Simulation summary

ωB97X-D3(BJ) gives gaseous Co(CO)(NO)(thf)⁻ (doublet, in loosely held pieces, anion of: carbonyl(nitrosyl)(tetrahydrofuran)cobalt) a zero point energy (ZPE) of 3.607 eV. PBEsol on HSE06 geometries gives a complex of lanthanum on the hafnium site and yttrium on the hafnium site in ordered Hf$_{0.5}$Zr$_{0.5}$O$_{2}$ [Pc, #7] (polar orthorhombic phase, Hf and Zr in alternate (001) planes, charge -1, spin 1/2, about C1 symmetry, nucleus: La with 8 O at 2.29 to 2.98 Å, part of the defect, 2.29 Å from the atom with the most spin) (remark: this charge is never the stable one; the isotropic part lacks core polarization) an isotropic HFCC for lanthanum-139 of 83.3 MHz and a lanthanum-139 axial hyperfine parameter b (with A∥ = a + 2b) of 57.3 MHz. rev-vdW-DF2 gives a single indium adatom on the chlorine-terminated (111) surface of silicon (one chlorine atom per top-layer atom) (remark: the same calculation in r2SCAN+rVV10 missed its lab check on barriers) a hopping barrier along the easiest diffusion direction of 0.113 eV. ωB97M-V//r2SCAN+rVV10 predicts that Ta(NMe2)5 adsorbed on bare monoclinic HfO2(001) (0.95 intact molecules per nm²) (remark: not checked against measurements; partly dissociated, with a bond stretched by over 18%; the clean slab may have lower forms; at best metastable, as a reacted form is lower in r2SCAN+rVV10) has an adsorbate binding energy E$_{b}$ (more negative = stronger binding) of -2.91 eV. r2SCAN+rVV10 predicts that the reaction Si-Si + NH3 → Si-NH2 + H-Si of one molecule with one Si-Si bond in silicon-rich hydrogenated amorphous silicon nitride (SiN:H) with 13% H (modelled as Si52N56H16) (at one 2.37 Å bond picked as typical, with the attacked Si bonded to 2 N and 2 Si, and the leaving Si to 1 H, 2 N and 1 Si at angles of 100°, 114° and 119° to the bond, in the product) (remark: the glass is a bond-switching model; other bonds change too) has a d(Si_attacked–Si_leaving) of 3.18 Å, a distance from the molecule-derived N to the attacked Si site of 1.85 Å, a d(N_molecule–H_transferred) of 2.49 Å and a distance between the leaving Si and the transferred H of 1.50 Å. RPBE//rev-vdW-DF2 predicts that Ir(100) with adsorbed BH$_{2}$OC(CH$_{3}$)(CHC(CH$_{3}$)(O)) (remark: the same calculation in rev-vdW-DF2 missed its lab check; a bond is so stretched that an adsorbate may be little more than its pieces; a lower, chelated state may have been missed; some starts fell apart, so it may be short-lived) has an adsorption energy ΔE$_{ads}$ (exothermic negative) of -0.35 eV and a formation energy ΔE$_{f}$ with respect to gaseous BH$_{3}$, H$_{2}$O, CH$_{4}$ and H$_{2}$ of 4.30 eV. optB88-vdW//rev-vdW-DF2 gives the elementary step HCO* → CH* + O* at the Si/Ti-terminated (0001) surface of Ti$_{5}$Si$_{3}$ (remark: the same calculation in rev-vdW-DF2 missed its lab check; the program warned about an electronic state) a reaction barrier measured from the adsorbed reactant of 0.37 eV. r2SCAN meta-GGA gives a complex of boron on the gallium site and oxygen on the arsenic site in gallium arsenide (defect charge +1, Cs point symmetry) (remark: the structure may be metastable in r2SCAN) a B–O bond length at the defect (64-site supercell, single k-point) of 1.311 Å and a total spin magnetic moment of 0 Bohr magnetons. r2SCAN meta-GGA predicts that a complex of silver on the zinc site and the lithium interstitial in zinc oxide (charge 0, Cs symmetry, atom: the defect's Li, with 3 O, 5 Zn and 1 Ag as neighbours) has an Einstein frequency along the stiffest axis (all other atoms fixed) of 672 cm-1, a ν̃_E (intermediate-stiffness axis, all other atoms fixed) of 477 cm-1 and an Einstein wavenumber along the softest principal axis (all other atoms fixed) of 349 cm-1. r2SCAN ΔSCF on r2SCAN+rVV10 geometries gives a Hf atom (bonded to H and 4 Cl) of intact adsorbed HfCl4 on β-Si3N4(0001) with 6.0 Si-H and 6.0 NH per nm² (adsorbate coverage of 0.67 per nm²) (remark: not checked against measurements; less sure, as electrons probably drifted into a level that the hole pulls down; less sure for a transition metal in a compound) a shift in Hf 4f7/2 core ionisation energy relative to hafnium attached to 4 Cl in HfCl$_{4}$ gas of -1.61 eV and a Hf 4f7/2 BE shift due to final-state effects, referenced to Hf with 4 bonded Cl neighbors in HfCl$_{4}$ vapor of -1.13 eV. HSE06 ΔSCF on r2SCAN+rVV10 geometries predicts that a C atom (in C5H10O2; bonded to 4 C) of reacted tBuCOOH (turned into C6H13O2 (with CH3 from the slab, on Si)) on amorphous SiO$_{2}$ slab with 2.1 –OSiMe3/nm² and 2.1 OH/nm² on its surface (adsorbate coverage of 0.69 per nm²) (remark: not checked against measurements; one small patch, and a learned potential made the glass; the surface is metastable, as it has a lower form; other products may be lower) has a core-level C 1s binding-energy shift (relative to C bonded to 4 C in gaseous tBuCOOH) of -1.65 eV. ωB97X-D3(BJ) gives the reactant complex of the gas-phase oxidative addition NbHCp2 + SiH2Cl2 → NbH2(SiHCl2)Cp2 (spin multiplicity 3) an interatomic distance R(Si-H) for the bond cleaved during the reaction of 1.47 Å, a Mayer bond order of the Si–H bond broken in the reaction of 0.91, a r(Nb–Si) for the bond made in the reaction of 3.80 Å, a Mayer bond order for the niobium–silicon bond established in the course of the reaction of 0.09, a r(Nb–H) for the bond made in the reaction of 3.08 Å and a Mayer bond order for the niobium–hydrogen bond established in the course of the reaction of 0.03.